{"formula": "commensurately strained Al0.25Ga0.75N on (0001) GaN", "case": "N atom (bonded to 4 Ga at 1.91 to 1.96 Å; 3.2 Å from the defect's centre; 1.6 Å into the GaN from the interface at the Ga face (0001) of GaN) at an N vacancy with added O (charge +1; 1.6 Å into the GaN from the interface at the Ga face (0001) of GaN) in a stack", "xc": "HSE06 ΔSCF", "remark": "atoms' shifts narrowly missed their lab check; one small model of the interface; the alloy is an ordered stand-in", "defect-induced shift in the N 1s binding energy of the same atom [eV]": 0.48}
{"formula": "a-Al2O3 (7.2 OH/nm²)", "case": "N atom (bonded to 2 C and Si) of intact adsorbed SiH2(NEt2)2, adsorbate coverage of 0.45 per nm²", "xc": "PBEsol ΔSCF on r²SCAN+rVV10 geometries", "remark": "not checked against measurements; one small patch, and a learned potential made the glass; the surface is metastable, as it has a lower form", "ΔEB(N 1s) vs. N bonded to 2 C and Si in gas-phase SiH2(NEt2)2 [eV]": 0.16}